Simulation summary

| crystal | space group | system | functional | remark | result |
|---|---|---|---|---|---|
| α-alumina | - | substitutional Tc impurity at the Al site, charge 0, spin 1, about C1 symmetry, nucleus: Al with 6 O at 1.85 to 1.96 Å, 2.84 Å from the atom with the most spin | DFT-HSE06 | - | quadrupole coupling eQVzz/h of ²⁷Al -1.85 MHz; field-gradient asymmetry η 0.55; net spin on the atom (in its Voronoi cell) 0.002 electrons; net s spin on the atom (in its PAW sphere) 0.001 electrons; net p spin on the atom (in its PAW sphere) -0.001 electrons; net d spin on the atom (in its PAW sphere) 0.001 electrons |
| ferroelectric orthorhombic hafnium oxide | - | substitutional Al impurity at the Hf site adjacent to a substitutional Al impurity at the Hf site, charge -1, spin 1/2, about C1 symmetry, nucleus: Al with 6 O at 1.86 to 2.03 Å, part of the defect, 1.86 Å from the atom with the most spin | DFT-HSE06 | this charge is never the stable one; the electron may be partly the host's own | quadrupole coupling eQVzz/h of ²⁷Al -6.32 MHz; field-gradient asymmetry η 0.40; net spin on the atom (in its Voronoi cell) -0.009 electrons; net s spin on the atom (in its PAW sphere) -0.004 electrons; net p spin on the atom (in its PAW sphere) -0.005 electrons; net d spin on the atom (in its PAW sphere) -0.001 electrons |
| wurtzite AlN | P63mc | Ge on Al's site next to Y on Al's site, charge 0, spin 1/2, about C1 symmetry, nucleus: Al with 4 N at 1.83 to 1.91 Å, 3.19 Å from the atom with the most spin | r²SCAN on HSE06 geometries | this charge is never the stable one | quadrupole coupling eQVzz/h of ²⁷Al 3.27 MHz; net spin on the atom (in its Voronoi cell) 0.008 electrons |